Formula & Symmetry & System & Functional & Remark & Relative resistivity change in a transverse magnetic field (orbital effect, averaged over three axes, B times mean free path of 100 T nm) [%] & Relative resistivity change in a transverse magnetic field (orbital effect, averaged over three axes, B times mean free path of 1000 T nm) [%] & Orbital Δρ/ρ (B ∥ I, three-axis average, Bℓ = 100 T nm) [%] & Orbital Δρ/ρ (B ∥ I, three-axis average, Bℓ = 1000 T nm) [%] \\
\hline
LiSr2Ge3 & Pnnm & r2SCAN structure, axes c < a < b & HSE06 + Boltzmann transport with a constant mean free path & not checked against measurements & 1.5 & 77 & 0.87 & 20 \\
fluorite-type NbH2 & - & r²SCAN geometry & r2SCAN + Boltzmann transport with a constant mean free path & not checked against measurements & 0.41 & 14 & 0.099 & 3.5 \\
C36 TiCr2 & - & r²SCAN geometry & PBEsol + Boltzmann transport with a constant mean free path & not checked against measurements & 2.1 & 39 & 0.72 & 9.5 \\
D022 Al3Nb & - & r²SCAN geometry & r2SCAN + Boltzmann transport with a constant mean free path & not checked against measurements & 2.3 & 80 & 0.39 & 5.9 \\
ScZn12 & I4/mmm & r2SCAN structure & PBEsol + Boltzmann transport with a constant mean free path & not checked against measurements & 3.0 & 73 & 2.0 & 32 \\
LiPt2 & Fd-3m, #227 & r²SCAN geometry & r2SCAN + Boltzmann transport with a constant mean free path & not checked against measurements & 1.4 & 37 & 0.68 & 14 \\
Ni3Sn & Pmmn, #59 & after r2SCAN structural relaxation, unit cell with a < c < b & r2SCAN + Boltzmann transport with a constant mean free path & not checked against measurements & 1.2 & 29 & 0.89 & 18 \\
MoNiP & P-62m & r2SCAN structure & r2SCAN + Boltzmann transport with a constant mean free path & not checked against measurements & 0.80 & 23 & 0.25 & 5.2 \\
cubic perovskite SrNbO3 & - & r²SCAN geometry & LAK + Boltzmann transport with a constant mean free path & not checked against measurements & 0.42 & 13 & 0.17 & 2.2 \\
α-NiAs2 & - & r2SCAN-optimized geometry with lattice parameters a < b < c & r2SCAN + spin-orbit coupling + Boltzmann transport with a constant mean free path & not checked against measurements & 4.3 & 120 & 0.91 & 13 \\
Ir3Ge7-type Mo3Sb7 & - & r²SCAN geometry & HSE06 + Boltzmann transport with a constant mean free path & not checked against measurements & 1.9 & 49 & 1.2 & 22 \\
LaNiSn & Pnma, #62 & structure optimized with r2SCAN, axes chosen so that a > c > b & LAK + Boltzmann transport with a constant mean free path & not checked against measurements & 2.1 & 54 & 1.3 & 26 \\
Li3Al2 & R-3m, #166 & r²SCAN geometry & HSE06 + Boltzmann transport with a constant mean free path & not checked against measurements & 0.93 & 18 & 0.37 & 13 \\
ZrAl3-type Pd3Tl & I4/mmm & r2SCAN structure & LAK + Boltzmann transport with a constant mean free path & not checked against measurements & 3.5 & 99 & 2.1 & 58 \\
CoZn13 & C2/m, #12 & crystal structure from r²SCAN, lattice constants ordered c < b < a & r2SCAN + Boltzmann transport with a constant mean free path & not checked against measurements & 2.7 & 52 & 1.3 & 22 \\
CaCu2Ge2 & I4/mmm, #139 & r²SCAN geometry & PBEsol + Boltzmann transport with a constant mean free path & not checked against measurements & 0.66 & 22 & 0.22 & 8.1 \\